First-principles data

[r²SCAN] K6AmO6 (R-3): conduction-band density-of-states effective mass = 10 m_e, effective density of states in the conduction band at room temperature = 8.3e+20 cm^-3, energy of the next same-spin conduction band above the lowest conduction band = 0.76 eV, spin splitting between the conduction band edges = 1.55 eV, effective mass of holes = 14 m_e, density-of-states mass m_d* for holes = 9.2 m_e
[r²SCAN+rVV10] C₆H₂₄B₂CrN₂ (#15): conduction-band density-of-states effective mass = 9.6 m_e, effective density of states in the conduction band at room temperature = 7.5e+20 cm^-3, energy of the next same-spin conduction band above the lowest conduction band = 0.69 eV, density-of-states mass m_d* for holes = 21 m_e, effective density of states for holes at room temperature = 2.4e+21 cm^-3, energy offset ΔE to the next same-spin valence band = 0.43 eV
[r²SCAN+rVV10] InSbCl₆ (#143): conduction-band density-of-states effective mass = 0.82 m_e, effective density of states in the conduction band at room temperature = 1.9e+19 cm^-3, E_CB2 − E_CB1 = 0.39 eV, effective mass of holes = 2.0 m_e, density-of-states mass m_d* for holes = 2.1 m_e, effective density of states for holes at room temperature = 7.8e+19 cm^-3
[r²SCAN+U] CrZrVO₆ (#102): conduction-band density-of-states effective mass = 1.0 m_e, effective density of states in the conduction band at room temperature = 2.7e+19 cm^-3, energy of the next same-spin conduction band above the lowest conduction band = 0.13 eV, spin splitting between the conduction band edges = 0.44 eV, effective mass of holes = 3.0 m_e, density-of-states mass m_d* for holes = 3.9 m_e
[r²SCAN+U] YUO₄ (#166): conduction-band density-of-states effective mass = 14 m_e, effective density of states in the conduction band at room temperature = 1.3e+21 cm^-3, energy of the next same-spin conduction band above the lowest conduction band = 0.01 eV, effective mass of holes = 5.9 m_e, density-of-states mass m_d* for holes = 8.2 m_e, effective density of states for holes at room temperature = 5.9e+20 cm^-3
[r²SCAN] LiMoO₂(AsO₄) (#4): conduction-band density-of-states effective mass = 2.5 m_e, effective density of states in the conduction band at room temperature = 9.8e+19 cm^-3, E_CB2 − E_CB1 = 0.15 eV, effective mass of holes = 2.6 m_e, density-of-states mass m_d* for holes = 4.0 m_e, effective density of states for holes at room temperature = 2e+20 cm^-3
[r²SCAN+rVV10] Cs4B9Se9 (P-1): conduction-band density-of-states effective mass = 4.3 m_e, effective density of states in the conduction band at room temperature = 2.2e+20 cm^-3, E_CB2 − E_CB1 = 0.01 eV, effective mass of holes = 1.7 m_e, density-of-states mass m_d* for holes = 1.8 m_e, effective density of states for holes at room temperature = 6.1e+19 cm^-3
[r²SCAN] Rb₂CaHgF₆ (#225): conduction-band density-of-states effective mass = 0.70 m_e, effective density of states in the conduction band at room temperature = 1.5e+19 cm^-3, E_CB2 − E_CB1 = 4.05 eV, effective mass of holes = 2.3 m_e, density-of-states mass m_d* for holes = 16 m_e, effective density of states for holes at room temperature = 1.5e+21 cm^-3